## C28H28Cu2I2N6S2 (#2)
r²SCAN+rVV10 results
cell volume per atom: 11 Å³/atom

## Rb2PbZr3O8 (R3m)
DFT (r2SCAN) results
cell volume per atom: 18 Å³/atom

## Am2Mn2O7 (#227)
r²SCAN+U results
cell volume per atom: 12 Å³/atom

## La3RuBi (Pnma)
r²SCAN+rVV10 results
cell volume per atom: 31 Å³/atom

## Ir2MgSn2 (#164)
DFT (r2SCAN) results
cell volume per atom: 19 Å³/atom

## NaNi4(CO3)3(OH)3·3H2O (#173)
r²SCAN+U+rVV10 results
cell volume per atom: 9 Å³/atom

## Ag2Cl9FeRb3 (#164)
r²SCAN+U+rVV10 results
cell volume per atom: 26 Å³/atom

## AmAuKSe3 (#63)
r²SCAN+rVV10 results
cell volume per atom: 27 Å³/atom

## Mn2Pd5Si (Pbam)
DFT (r2SCAN) results
cell volume per atom: 14 Å³/atom

## Cl6La2Rb (#15)
r²SCAN+rVV10 results
cell volume per atom: 31 Å³/atom

## B4BaMo3O12 (#5)
r²SCAN+U results
cell volume per atom: 11 Å³/atom

## AlNiPt2 (#139)
DFT (r2SCAN) results
cell volume per atom: 14 Å³/atom

## Mg2Te3 (#15)
r²SCAN+rVV10 results
cell volume per atom: 29 Å³/atom

## CuF5Na (#15)
DFT (r2SCAN) results
cell volume per atom: 13 Å³/atom

## C24H30N8O6S2 (#2)
r²SCAN+rVV10 results
cell volume per atom: 10 Å³/atom

## Cu2GeTe2 (C2/c)
r²SCAN+rVV10 results
cell volume per atom: 24 Å³/atom

## As2CaIr2 (#129)
DFT (r2SCAN) results
cell volume per atom: 18 Å³/atom

## La2CuAlS5 (Cmc21)
DFT (r2SCAN) results
cell volume per atom: 21 Å³/atom

## Li3Mg2O6Pd (#12)
DFT (r2SCAN) results
cell volume per atom: 9 Å³/atom

## I6InK2Ti (#1)
r²SCAN+U+rVV10 results
cell volume per atom: 42 Å³/atom

## Hf3P4Pd4 (#6)
DFT (r2SCAN) results
cell volume per atom: 17 Å³/atom

## Ag2Se4Ta (#111)
r²SCAN+rVV10 results
cell volume per atom: 28 Å³/atom

## AgBrCaSe (#166)
r²SCAN+rVV10 results
cell volume per atom: 26 Å³/atom

## CdFeO8Pa2 (#82)
DFT (r2SCAN) results
cell volume per atom: 13 Å³/atom

## CePd2Sn2 (#11)
DFT (r2SCAN) results
cell volume per atom: 22 Å³/atom

## Pd9TaY2 (#123)
DFT (r2SCAN) results
cell volume per atom: 16 Å³/atom

## Mg2Si2Y (#139)
DFT (r2SCAN) results
cell volume per atom: 20 Å³/atom

## AlClCu6O8 (#166)
DFT (r2SCAN) results
cell volume per atom: 11 Å³/atom

## C4MgSc3 (#71)
DFT (r2SCAN) results
cell volume per atom: 12 Å³/atom

## Ti2PS10 (P21212)
r²SCAN+rVV10 results
cell volume per atom: 24 Å³/atom

## AuCa6Pd5 (#71)
DFT (r2SCAN) results
cell volume per atom: 22 Å³/atom

## Mg2Ga2Al (P4/mbm)
DFT (r2SCAN) results
cell volume per atom: 19 Å³/atom